DFT results

We ran r2SCAN meta-GGA on a free-standing 1.51 nm thick (0001) film of Os (P63/mmc) (7 atomic layers) and found that its relaxed interlayer spacing d_1,2 (layers numbered from the top) is 2.082 Å, its relaxed interlayer spacing d_2,3 (layers numbered from the top) is 2.156 Å and its relaxed interlayer spacing d_3,4 (layers numbered from the top) is 2.173 Å.

When a freestanding 1.21 nm thick membrane with (110) surface orientation, made of NiAl (nickel monoaluminide) (#221) (6 layers of atoms, upper face decorated with ordered fluorine adatoms at an areal density of 8.6 nm⁻²) is calculated with r2SCAN meta-GGA, the relaxed interlayer spacing d_1,2 (layers numbered from the top) is 2.062 Å, the relaxed interlayer spacing d_2,3 (layers numbered from the top) is 2.030 Å and the relaxed interlayer spacing d_3,4 (layers numbered from the top) is 2.033 Å.

When a freestanding 0.5 nm thick membrane with (100) surface orientation, made of TaP (tantalum phosphide) (#109) (3 monolayers) is calculated with r2SCAN meta-GGA (remark: magnetic here, unlike the bulk, perhaps spuriously), the relaxed interlayer spacing d_1,2 (layers numbered from the top) is 1.623 Å and the relaxed interlayer spacing d_2,3 (layers numbered from the top) is 1.623 Å.

We ran r2SCAN meta-GGA on a free-standing 0.67 nm thick (110) film of Mo (Im-3m) (3 atomic layers, with 7.1 F atoms/nm² adsorbed in an ordered layer on the top face) and found that its relaxed interlayer spacing d_1,2 (layers numbered from the top) is 2.206 Å and its relaxed interlayer spacing d_2,3 (layers numbered from the top) is 2.145 Å.

We ran r2SCAN meta-GGA on a free-standing 1.75 nm thick (0001) film of MoP (P-6m2) (11 atomic layers, both faces Mo-terminated, with 5.5 N atoms/nm² adsorbed in an ordered layer on the top face) and found that its relaxed interlayer spacing d_1,2 (layers numbered from the top) is 1.573 Å, its relaxed interlayer spacing d_2,3 (layers numbered from the top) is 1.592 Å and its relaxed interlayer spacing d_3,4 (layers numbered from the top) is 1.590 Å.

When a free-standing 0.61 nm thick (111) film of TiN (Fm-3m) (5 atomic layers, both faces Ti-terminated) is calculated with r2SCAN meta-GGA (remark: magnetic here, unlike the bulk, perhaps spuriously), the relaxed interlayer spacing d_1,2 (layers numbered from the top) is 1.139 Å, the relaxed interlayer spacing d_2,3 (layers numbered from the top) is 1.248 Å and the relaxed interlayer spacing d_3,4 (layers numbered from the top) is 1.248 Å.

When a freestanding 2.16 nm thick membrane with (0001) surface orientation, made of TaN (tantalum nitride) (#187) (15 atomic planes thick, tantalum outermost on each side) is calculated with r2SCAN meta-GGA (remark: magnetic here, unlike the bulk, perhaps spuriously), the relaxed interlayer spacing d_1,2 (layers numbered from the top) is 1.470 Å, the relaxed interlayer spacing d_2,3 (layers numbered from the top) is 1.416 Å and the relaxed interlayer spacing d_3,4 (layers numbered from the top) is 1.452 Å.

When a freestanding 0.42 nm thick membrane with (110) surface orientation, made of Pt (platinum) (#225) (3 monolayers) is calculated with DFT (PBEsol), the relaxed interlayer spacing d_1,2 (layers numbered from the top) is 1.288 Å and the relaxed interlayer spacing d_2,3 (layers numbered from the top) is 1.288 Å.

When a freestanding 0.37 nm thick membrane with (101) surface orientation, made of CuAl2 (copper dialuminide) (#140) (6 atomic planes, both surfaces ending in Al 0.34 Å above the adjacent Cu plane as cut) is calculated with r2SCAN meta-GGA, the relaxed interlayer spacing d_1,2 (layers numbered from the top) is 0.164 Å, the relaxed interlayer spacing d_2,3 (layers numbered from the top) is 0.364 Å and the relaxed interlayer spacing d_3,4 (layers numbered from the top) is 1.232 Å.

We ran r2SCAN meta-GGA on a freestanding 0.61 nm thick membrane with (100) surface orientation, made of Al3Sc (scandium trialuminide) (#221) (3 atomic layers thick, Al-terminated top and bottom, top side covered with 6 ordered H adatoms per nm²) and found that its relaxed interlayer spacing d_1,2 (layers numbered from the top) is 2.066 Å and its relaxed interlayer spacing d_2,3 (layers numbered from the top) is 2.047 Å.

When a freestanding 2.28 nm thick membrane with (100) surface orientation, made of Rh (rhodium) (#225) (12 monolayers) is calculated with r2SCAN meta-GGA, the relaxed interlayer spacing d_1,2 (layers numbered from the top) is 1.822 Å, the relaxed interlayer spacing d_2,3 (layers numbered from the top) is 1.907 Å and the relaxed interlayer spacing d_3,4 (layers numbered from the top) is 1.914 Å.

When a free-standing 0.43 nm thick (0001) film of Ru (P63/mmc) (2 atomic layers) is calculated with r2SCAN meta-GGA, the relaxed interlayer spacing d_1,2 (layers numbered from the top) is 1.978 Å.

We ran DFT (PBEsol) on a freestanding 1.2 nm thick membrane with (110) surface orientation, made of CoAl (cobalt aluminide) (#221) (6 monolayers) and found that its relaxed interlayer spacing d_1,2 (layers numbered from the top) is 2.011 Å, its relaxed interlayer spacing d_2,3 (layers numbered from the top) is 1.990 Å and its relaxed interlayer spacing d_3,4 (layers numbered from the top) is 1.996 Å.

We ran r2SCAN meta-GGA on a freestanding 1.55 nm thick membrane with (111) surface orientation, made of NiSi2 (nickel disilicide) (#225) (15 atomic planes, both surfaces ending in Si 0.78 Å above the adjacent Ni plane as cut) and found that its relaxed interlayer spacing d_1,2 (layers numbered from the top) is 0.709 Å, its relaxed interlayer spacing d_2,3 (layers numbered from the top) is 0.696 Å and its relaxed interlayer spacing d_3,4 (layers numbered from the top) is 1.589 Å.

We ran r2SCAN meta-GGA on a freestanding 1.05 nm thick membrane with (110) surface orientation, made of RhAl (rhodium aluminide) (#221) (5 layers of atoms, upper face decorated with ordered chlorine adatoms at an areal density of 8 nm⁻²) and found that its relaxed interlayer spacing d_1,2 (layers numbered from the top) is 2.130 Å, its relaxed interlayer spacing d_2,3 (layers numbered from the top) is 2.090 Å and its relaxed interlayer spacing d_3,4 (layers numbered from the top) is 2.101 Å.

We ran r2SCAN meta-GGA on a freestanding 0.54 nm thick membrane with (111) surface orientation, made of RhSi (rhodium silicide) (#198) (Rh-terminated upper face with the next Si layer 0.81 Å below the cut, dissimilar lower face, 8 atomic layers) and found that its relaxed interlayer spacing d_1,2 (layers numbered from the top) is 0.546 Å, its relaxed interlayer spacing d_2,3 (layers numbered from the top) is 0.755 Å and its relaxed interlayer spacing d_3,4 (layers numbered from the top) is 0.983 Å.

We ran r2SCAN meta-GGA on a freestanding 0.75 nm thick membrane with (100) surface orientation, made of IrAl (#221) (5 atomic planes thick, aluminum outermost on each side) (remark: magnetic here, unlike the bulk, perhaps spuriously) and found that its relaxed interlayer spacing d_1,2 (layers numbered from the top) is 1.467 Å, its relaxed interlayer spacing d_2,3 (layers numbered from the top) is 1.577 Å and its relaxed interlayer spacing d_3,4 (layers numbered from the top) is 1.577 Å.

We ran r2SCAN meta-GGA on a freestanding 0.44 nm thick membrane with (101) surface orientation, made of Al3Ti (titanium trialuminide) (#139) (D022 structure, 5 atomic layers, both faces Al-terminated and cut 0.87 Å above the next Al layer) (remark: magnetic here, unlike the bulk, perhaps spuriously) and found that its relaxed interlayer spacing d_1,2 (layers numbered from the top) is 0.652 Å, its relaxed interlayer spacing d_2,3 (layers numbered from the top) is 0.948 Å and its relaxed interlayer spacing d_3,4 (layers numbered from the top) is 0.948 Å.

We ran r2SCAN meta-GGA on a free-standing 0.68 nm thick (110) film of Ir (Fm-3m) (5 atomic layers, with 9.5 Cl atoms/nm² adsorbed in an ordered layer on the top face) (remark: magnetic here, unlike the bulk, perhaps spuriously) and found that its relaxed interlayer spacing d_1,2 (layers numbered from the top) is 1.243 Å, its relaxed interlayer spacing d_2,3 (layers numbered from the top) is 1.370 Å and its relaxed interlayer spacing d_3,4 (layers numbered from the top) is 1.528 Å.

When a freestanding 2.37 nm thick membrane with (111) surface orientation, made of Ag (silver) (#225) (10 monolayers) is calculated with r2SCAN meta-GGA, the relaxed interlayer spacing d_1,2 (layers numbered from the top) is 2.358 Å, the relaxed interlayer spacing d_2,3 (layers numbered from the top) is 2.346 Å and the relaxed interlayer spacing d_3,4 (layers numbered from the top) is 2.355 Å.

When a free-standing 0.82 nm thick (110) film of RuSi (Pm-3m) (4 atomic layers) is calculated with r2SCAN meta-GGA, the relaxed interlayer spacing d_1,2 (layers numbered from the top) is 2.033 Å, the relaxed interlayer spacing d_2,3 (layers numbered from the top) is 2.049 Å and the relaxed interlayer spacing d_3,4 (layers numbered from the top) is 2.033 Å.

We ran r2SCAN meta-GGA on a freestanding 1.1 nm thick membrane with (100) surface orientation, made of CoSi (cobalt monosilicide) (#198) (20-atomic-layer slab, Co/Si termination on both sides, each cut 1.32 Å above the adjacent Co/Si layer) (remark: magnetic here, unlike the bulk, perhaps spuriously) and found that its relaxed interlayer spacing d_1,2 (layers numbered from the top) is 0.151 Å, its relaxed interlayer spacing d_2,3 (layers numbered from the top) is 1.188 Å and its relaxed interlayer distance between layers 3 and 4 from the top (negative because their order is reversed) is -0.069 Å.

We ran r2SCAN meta-GGA on a freestanding 1.23 nm thick membrane with (111) surface orientation, made of CoSi2 (cobalt disilicide) (#225) (12-atomic-layer slab, Si-terminated on both sides, unrelaxed spacing of 0.77 Å to the subsurface Co layer, ordered O adlayer of 8.2 atoms/nm² on the top surface) and found that its relaxed interlayer spacing d_1,2 (layers numbered from the top) is 0.757 Å, its relaxed interlayer spacing d_2,3 (layers numbered from the top) is 0.819 Å and its relaxed interlayer spacing d_3,4 (layers numbered from the top) is 1.473 Å.

We ran r2SCAN meta-GGA on a freestanding 1.84 nm thick membrane with (010) surface orientation, made of NiSi (nickel monosilicide) (#62) (11 layers of atoms, upper face decorated with ordered nitrogen adatoms at an areal density of 3.5 nm⁻²) and found that its relaxed interlayer spacing d_1,2 (layers numbered from the top) is 1.630 Å, its relaxed interlayer spacing d_2,3 (layers numbered from the top) is 1.663 Å and its relaxed interlayer spacing d_3,4 (layers numbered from the top) is 1.666 Å.

We ran r2SCAN meta-GGA on a freestanding 1.09 nm thick membrane with (010) surface orientation, made of TiSi (titanium monosilicide) (#62) (6 monolayers) and found that its relaxed interlayer spacing d_1,2 (layers numbered from the top) is 1.769 Å, its relaxed interlayer spacing d_2,3 (layers numbered from the top) is 1.831 Å and its relaxed interlayer spacing d_3,4 (layers numbered from the top) is 1.814 Å.

We ran r2SCAN meta-GGA on a freestanding 1.24 nm thick membrane with (111) surface orientation, made of Cu (copper) (#225) (6 layers of atoms, upper face decorated with ordered oxygen adatoms at an areal density of 9 nm⁻²) (remark: magnetic here, unlike the bulk, perhaps spuriously) and found that its relaxed interlayer spacing d_1,2 (layers numbered from the top) is 2.105 Å, its relaxed interlayer spacing d_2,3 (layers numbered from the top) is 2.064 Å and its relaxed interlayer spacing d_3,4 (layers numbered from the top) is 2.074 Å.

We ran r2SCAN meta-GGA on a freestanding 0.48 nm thick membrane with (111) surface orientation, made of Ta (tantalum) (#229) (5 monolayers) (remark: magnetic here, unlike the bulk, perhaps spuriously) and found that its relaxed interlayer spacing d_1,2 (layers numbered from the top) is 0.789 Å, its relaxed interlayer spacing d_2,3 (layers numbered from the top) is 0.881 Å and its relaxed interlayer spacing d_3,4 (layers numbered from the top) is 0.881 Å.

When a freestanding 0.49 nm thick membrane with (110) surface orientation, made of Co (cobalt) (#225) (4 monolayers) is calculated with DFT (PBEsol), the relaxed interlayer spacing d_1,2 (layers numbered from the top) is 1.043 Å, the relaxed interlayer spacing d_2,3 (layers numbered from the top) is 1.327 Å and the relaxed interlayer spacing d_3,4 (layers numbered from the top) is 1.043 Å.

When a freestanding 2.92 nm thick membrane with (110) surface orientation, made of W (tungsten) (#229) (13 monolayers) is calculated with r2SCAN meta-GGA, the relaxed interlayer spacing d_1,2 (layers numbered from the top) is 2.163 Å, the relaxed interlayer spacing d_2,3 (layers numbered from the top) is 2.254 Å and the relaxed interlayer spacing d_3,4 (layers numbered from the top) is 2.241 Å.

When a freestanding 1.24 nm thick membrane with (010) surface orientation, made of TiSi2 (titanium disilicide) (#70) (a < b < c, 18 atomic layers thick, both surfaces Si-terminated, cut 0.72 Å above the next Ti plane) is calculated with r2SCAN meta-GGA, the relaxed interlayer spacing d_1,2 (layers numbered from the top) is 0.596 Å, the relaxed interlayer spacing d_2,3 (layers numbered from the top) is 0.665 Å and the relaxed interlayer spacing d_3,4 (layers numbered from the top) is 0.479 Å.

When a freestanding 0.48 nm thick membrane with (111) surface orientation, made of Nb (niobium) (#229) (5 monolayers) is calculated with r2SCAN meta-GGA, the relaxed interlayer spacing d_1,2 (layers numbered from the top) is 0.816 Å, the relaxed interlayer spacing d_2,3 (layers numbered from the top) is 0.853 Å and the relaxed interlayer spacing d_3,4 (layers numbered from the top) is 0.853 Å.

When a freestanding 0.44 nm thick membrane with (100) surface orientation, made of Ru2Si (#62) (10 atomic planes, both surfaces ending in Ru 0.18 Å above the adjacent Si plane as cut) is calculated with r2SCAN meta-GGA (remark: magnetic here, unlike the bulk, perhaps spuriously), the relaxed interlayer spacing d_1,2 (layers numbered from the top) is 0.291 Å, the relaxed interlayer spacing d_2,3 (layers numbered from the top) is 0.516 Å and the relaxed interlayer distance between layers 3 and 4 from the top (negative because their order is reversed) is -0.072 Å.